{"formula": "K2MgH4", "sg": "I4/mmm, no. 139", "case": "biaxially strained by +1.2% in the (001) plane", "xc": "PBEsol", "softest optical mode frequency at q = 0 (negative if unstable) [cm⁻¹]": 108.8, "average high-frequency dielectric constant": 3.287, "long-wavelength refractive index n∞ averaged over polarisation directions": 1.813, "birefringence n∥ − n⊥ relative to the optic axis": -0.040}
{"formula": "RbLaZr2S6", "sg": "P4/mmm", "xc": "SevenNet-l3i5 (machine-learned potential)", "softest optical mode frequency at q = 0 (negative if unstable) [cm⁻¹]": -93.84}
{"formula": "AgCoO2", "sg": "R-3m", "case": "+4.5% shear strain between [0001] and [11-20]", "xc": "PBE", "softest optical mode frequency at q = 0 (negative if unstable) [cm⁻¹]": 81.77}
{"formula": "ordered Mg0.5Zn0.5O", "sg": "P3m1, no. 156", "case": "under biaxial strain of -4.5% in the (0001) plane, other dimensions fixed", "xc": "PBEsol", "softest optical mode frequency at q = 0 (negative if unstable) [cm⁻¹]": 98.26, "average high-frequency dielectric constant": 3.667}
{"formula": "ScTi6V", "sg": "P-6m2, no. 187", "xc": "PET-OMAD-S (machine-learned potential)", "softest optical mode frequency at q = 0 (negative if unstable) [cm⁻¹]": 101.0}
{"formula": "CaCuP", "sg": "P63/mmc, no. 194", "case": "uniaxial ε_[0001] = +3%, ε⊥ = 0", "xc": "PBEsol", "softest optical mode frequency at q = 0 (negative if unstable) [cm⁻¹]": 93.79}
{"formula": "HgMgSeTe", "sg": "R3m, no. 160", "xc": "PBEsol", "softest optical mode frequency at q = 0 (negative if unstable) [cm⁻¹]": 29.70}
{"formula": "Fe2MnPd3Ni2", "sg": "Amm2, no. 38", "xc": "PET-OMat-S (machine-learned potential)", "remark": "not the ground state", "softest optical mode frequency at q = 0 (negative if unstable) [cm⁻¹]": 84.80}
{"formula": "FeSe", "case": "two-dimensional (2D) nanosheet, uniaxial strain of -1% parallel to the shortest primitive vector", "xc": "LDA", "remark": "doubtful", "softest optical mode frequency at q = 0 (negative if unstable) [cm⁻¹]": 139.5}
{"formula": "In4GaAlN6", "sg": "Cm", "xc": "PET-MAD-S 1.6 (machine-learned potential)", "softest optical mode frequency at q = 0 (negative if unstable) [cm⁻¹]": 77.23}
{"formula": "Sr2HfSnO6", "sg": "Fm-3m, no. 225", "xc": "PBEsol", "softest optical mode frequency at q = 0 (negative if unstable) [cm⁻¹]": -167.2, "average high-frequency dielectric constant": 4.269, "long-wavelength refractive index n∞ averaged over polarisation directions": 2.066, "birefringence n∥ − n⊥ relative to the optic axis": 0.000}
{"formula": "epsilon-FeSi-type NiSi", "xc": "MACE-MPA-0 (machine-learned potential)", "softest optical mode frequency at q = 0 (negative if unstable) [cm⁻¹]": 138.1}
{"formula": "m-HfO2", "xc": "PBEsol", "softest optical mode frequency at q = 0 (negative if unstable) [cm⁻¹]": 116.0}
{"formula": "chalcopyrite AgGaS2", "sg": "I-42d", "xc": "PBE", "softest optical mode frequency at q = 0 (negative if unstable) [cm⁻¹]": 35.12}
{"formula": "TaNbP2", "sg": "Imm2", "xc": "LDA", "softest optical mode frequency at q = 0 (negative if unstable) [cm⁻¹]": 165.3}
{"formula": "CuPt-ordered In0.5Ga0.5P", "case": "under biaxial strain of +2% in the (0001) plane, other dimensions fixed", "xc": "GFN1-xTB (tight binding)", "softest optical mode frequency at q = 0 (negative if unstable) [cm⁻¹]": 57.45}